Calculated properties

[HSE06] Al2O3/Al0.25Ga0.75N(0001), N atom (bonded to 4 Ga at 1.95 to 1.96 Å; 6.1 Å into the Al0.25Ga0.75N from the interface at the N face (000-1) of Al0.25Ga0.75N) in a stack (remark: one small model of the interface; the glass has partly ordered): IAO atomic charge of nitrogen in the electronic ground state = -0.85 e
[r2SCAN+rVV10] Ag_4 on TiN(111) whose next N layer is fully replaced by NH, putative global minimum, unreacted with the surface (remark: this method missed its lab check; a larger cell may hold a lower, longer shape; an idealized termination): energy gain per atom on clustering of isolated adatoms (positive if clustering is favourable) = 0.98 eV, adatom detachment energy (one atom, final state an isolated adatom) = 1.31 eV, excess energy per atom relative to the bulk metal = 1.52 eV, per-atom atomization energy of the supported cluster, to free atoms and the bare surface = 1.65 eV, energy to split into supported clusters of 2 and 2 atoms = 1.07 eV
[HSE06] monoclinic (P21/c) HfO2 with Gd on 6.25% of the cation sites, Ce on 3.12% of the cation sites and compensating vacancies on 1.56% of the O sites, stress-free, one quasi-random Hf29Gd2CeO63 cell (remark: not checked against measurements): direction-averaged optical permittivity = 4.27
[r2SCAN+rVV10] SiMe3(OMe) adsorbed on Ru(0001), with a full layer of H in fcc hollows, intact molecule, surface coverage 0.99 nm^-2: surface deformation energy = 0.00 eV, adsorbate strain energy (distortion/interaction analysis) = 0.01 eV, adsorbate-surface interaction energy E_int at the adsorbed geometry = -0.54 eV, E_ads,nl (nonlocal dispersion part of the adsorption energy) = -0.42 eV
[LAK + Landauer transport] Σ31 (7-32)[11-2] symmetric tilt grain boundary in fcc Rh (remark: the same calculation in r2SCAN missed its lab check): specific resistance = 0.324 fΩ m², average electron reflection coefficient = 43.4 %, area-normalized Landauer conductance = 1.342 ×10¹⁵ S/m²
[rev-vdW-DF2//r2SCAN+rVV10] GeH4 on AlN(0001), top Al atoms three-quarters NH2-terminated and one-quarter NH3-terminated, intact molecule, surface coverage 1.00 nm^-2 (remark: not checked against measurements; the slab has an unscreened polarization field): adsorption energy, defined as E(adsorbate/surface) − E(surface) − E(free adsorbate) = -0.19 eV
[r2SCAN] amorphous ternary oxide containing indium and zinc in a mole ratio of 1 to 2, H atom (neighbours Zn at 1.62 Å (which has 3 O), Zn at 1.64 Å (3 O); nearest O at 2.60 and 2.81 Å) at an O vacancy holding one H (charge 0; as H on metal; the missing O was bonded to 3 Zn; nearest metals Zn at 1.6 Å, Zn at 1.7 Å, Zn at 2.8 Å, Zn at 3.1 Å and In at 3.2 Å) (remark: a learned potential made the glass; this form is never the stable one in HSE06): s-orbital spin population in the atom's PAW sphere = 0.002 electrons
[LAK on r2SCAN geometries] amorphous-phase InGaZnO4, O atom (bonded to 2 In and 1 Ga; 2.79 Å from the defect) at an O vacancy holding one H (charge +1; as H on metal; the missing O was bonded to 1 In, 1 Ga and 1 Zn; nearest metals In at 1.9 Å, Ga at 2.3 Å, Zn at 2.4 Å, In at 2.8 Å and In at 3.4 Å) (remark: such values missed their lab check; a learned potential made the glass): oxygen-17 quadrupolar coupling C_Q = 2.85 MHz